{"formula": "HfN (hafnium(III) nitride)", "sg": "Fm-3m, #225", "case": "diffusion of interstitial argon, host N pushed off its site and replaced by Ar in the relaxed initial state", "xc": "RPBE on rescaled r2SCAN geometries", "remark": "not checked against measurements; the small cell strains the interstitial, raising its energy; the small cell strains the saddle, raising its energy", "3D migration energy barrier E_m without zero-point correction [eV]": 1.94, "migration energy E_m for three-dimensional diffusion including r2SCAN ZPE [eV]": 1.92}
{"formula": "initially bare tetragonal SrTiO3(001), TiO2-ended, after replacing 5.0 O per nm² by 2 Cl each", "case": "1.21 nm² cell", "xc": "r2SCAN+rVV10", "remark": "a rebuilt layer, which a real surface needn't reach; from a provisional projection", "avg. ICOHP (Ti–O back bonds, intact), before modification, surface Ti binding 1 added Cl [eV]": -4.76, "average Ti-O back-bond ICOHP after surface modification (unbroken bonds, surface Ti with 1 added Cl) [eV]": -4.68}
{"formula": "VSi2 (vanadium disilicide)", "sg": "P6222, #180", "case": "diffusion of interstitial carbon, (001) in-plane diffusion, highest-lying saddle configuration, carbon neighboured by 2 Si and 2 V", "xc": "r²SCAN", "energy ħω of the lower of the two C modes transverse to the diffusion path (frozen lattice) [meV]": 76, "energy ħω of the higher of the two C modes transverse to the diffusion path (frozen lattice) [meV]": 101}
{"formula": "diamond (carbon)", "case": "Be_C–C_i center, charge -1, spin 1/2, about C1 symmetry, nucleus: C with 2 C at 1.25 to 1.34 Å and 1 Be at 1.59 Å, part of the defect and with the most spin", "xc": "DD-PBE0 on HSE06 geometries", "remark": "this charge is never the stable one", "isotropic HFCC for ¹³C [MHz]": 132, "¹³C anisotropic hyperfine parameter b (A∥ = a + 2b) [MHz]": 71.2, "net unpaired spin inside the atomic Voronoi polyhedron [electrons]": 0.622}
{"formula": "the gas-phase oxidative addition Mo(CH2CHCHCH2)2 + H2O → MoH(CH2CHCHCH2)2(OH)", "xc": "ωB97X-D3(BJ)", "q(Mo) (Hirshfeld, reactant 1) [e]": 0.45, "separation between the O and H atoms of the second reactant's reacting bond [angstrom]": 0.96, "Mayer bond order of the reacting O-H bond in the second reactant": 1.00, "charge on the oxygen centre in the second reactant by Hirshfeld partitioning [e]": -0.33}
{"formula": "m-HfO2 (111) slab in vacuum (P21/c, 6 cation layers)", "case": "bare slab, 2 Al_Hf + 1 V_O per 49 Å² cell, Al in the topmost cation layer", "xc": "PBEsol on r2SCAN+rVV10 geometries", "remark": "the same calculation in r2SCAN+rVV10 missed its lab check", "dopant site energy relative to the mid-film position (negative = more stable) [eV per Al]": -0.831}
{"formula": "one adsorbed Au atom on the bare (110) surface of InAs", "xc": "rev-vdW-DF2", "remark": "the same calculation in r2SCAN+rVV10 missed its lab check on barriers; the adatom is metastable, as it's lower once it enters or rearranges the surface; the saddle lies beneath the surface", "hopping barrier in the direction with the second-lowest diffusion barrier [eV]": 0.748}
{"formula": "α-cristobalite SiO2(101) with a surface NH2 density of 4.9 nm⁻²", "case": "etch step (*O)SiF3 + HCl(g) → *OH + SiClF3(g) (HCl breaking the last Si-O back bond; once the site has reacted with 2 HF), simulation box with 1.63 nm² in-plane area", "xc": "HSE06-D3(BJ)//r2SCAN+rVV10 with a ωB97M-V cluster correction", "remark": "not checked against measurements; the surface is metastable, as it has a lower form", "E_rxn (non-interacting products minus non-interacting reactants) [eV]": 0.76, "ΔE_rxn from isolated reactants to adsorbed products (before desorption) [eV]": 0.28}
{"formula": "Cu2O (red copper oxide)", "sg": "Pn-3m, #224", "case": "Cl_O center, N↑ − N↓ equivalent to 1 μB at q = 0 and 0 μB at q = -1, higher-lying local minimum at q = -1", "xc": "HSE06 + one-dimensional multiphonon theory", "remark": "it has rearranged away from the named sites; one charge is never the lowest (negative U); such values missed their lab check badly, and real capture can be far faster", "electron capture cross section by direct multiphonon emission at 300 K for the defect in charge state 0 [cm²]": 4.4e-16, "electron capture cross section by direct multiphonon emission at 150 K for the defect in charge state 0 [cm²]": 1.8e-16, "electron capture cross section by direct multiphonon emission at 450 K for the defect in charge state 0 [cm²]": 9e-16, "electron capture coefficient C_n at 300 K by direct multiphonon capture, initial charge state 0 [cm³/s]": 5.6e-09, "activation energy of the electron capture cross-section near 300 K, charge state 0 [eV]": 0.04}
{"formula": "zinc-blende carborundum", "case": "Zn_Si center, 3C polytype, charge +1, spin 3/2, about Td symmetry, nucleus: Si with 4 C at 1.88 to 1.89 Å, 3.59 Å from the atom with the most spin, mean of 6 alike", "xc": "DD-PBE0 on HSE06 geometries", "remark": "the isotropic part lacks core polarization", "²⁹Si isotropic hyperfine coupling constant [MHz]": 0.60, "anisotropic HF interaction constant b for ²⁹Si (defined by A∥ = a + 2b) [MHz]": -0.11}
{"formula": "6-layer WS2 in the AbA CaC AbA BcB CaC AbA stacking sequence", "case": "stacking notation starts at the bottom, capitals mark anions", "xc": "optB86b-vdW", "remark": "not checked against measurements", "average electrostatic potential at the atoms of layer 2 relative to those of layer 1 (layers numbered from the bottom) [mV]": 63.9, "average electrostatic potential at the atoms of layer 3 relative to those of layer 2 (layers numbered from the bottom) [mV]": -57.1, "average electrostatic potential at the atoms of layer 4 relative to those of layer 3 (layers numbered from the bottom) [mV]": -57.7, "average electrostatic potential at the atoms of layer 5 relative to those of layer 4 (layers numbered from the bottom) [mV]": -57.8, "average electrostatic potential at the atoms of layer 6 relative to those of layer 5 (layers numbered from the bottom) [mV]": -64.4}
{"formula": "substitutionally Te-doped InAlP2 (P-4m2, 3.12% of P sites, 6.8×10²⁰ cm⁻³)", "case": "ordered-alloy model without spin-orbit coupling, periodic arrangement of neutral dopant atoms, undoped bulk r2SCAN cell dimensions", "xc": "r²SCAN", "remark": "the same calculation in HSE06 missed its lab check; the sampled k-points may miss some valleys", "ε_F − ε_v [eV]": 2.156, "conduction-electron optical mass m_opt [m0]": 0.430, "ω_p (unscreened) [eV]": 1.48}